When gaseous GaF(OH)2 (name: fluorodihydroxogallium) is calculated with binary-encounter-Bethe (BEB) theory on Hartree-Fock orbitals with an ωB97M-V threshold (remark: not checked against measurements), the electron-impact total ionization cross section (TICS) at 200 eV is 6.22 Å², the electron-impact total ionization cross section (TICS) at 500 eV is 4.18 Å² and the electron-impact total ionization cross section (TICS) at 1000 eV is 2.71 Å².

We ran binary-encounter-Bethe (BEB) theory on Hartree-Fock orbitals with an ωB97M-V threshold on gaseous Si2F6 (name: hexafluorodisilane) (remark: not checked against measurements) and found that its electron-impact total ionization cross section (TICS) at 200 eV is 8.64 Å², its electron-impact total ionization cross section (TICS) at 500 eV is 5.80 Å² and its electron-impact total ionization cross section (TICS) at 1000 eV is 3.72 Å².

When gaseous SOF4 (name: thionyl tetrafluoride) is calculated with binary-encounter-Bethe (BEB) theory on Hartree-Fock orbitals with an ωB97M-V threshold (remark: not checked against measurements), the electron-impact total ionization cross section (TICS) at 200 eV is 6.56 Å², the electron-impact total ionization cross section (TICS) at 500 eV is 4.44 Å² and the electron-impact total ionization cross section (TICS) at 1000 eV is 2.86 Å².

When gaseous HfF2(OH)2 (name: difluorodihydroxohafnium) is calculated with binary-encounter-Bethe (BEB) theory on Hartree-Fock orbitals with an ωB97M-V threshold (remark: not checked against measurements; Hartree-Fock's electronic state may differ from DFT's), the electron-impact total ionization cross section (TICS) at 200 eV is 7.77 Å², the electron-impact total ionization cross section (TICS) at 500 eV is 5.05 Å² and the electron-impact total ionization cross section (TICS) at 1000 eV is 3.19 Å².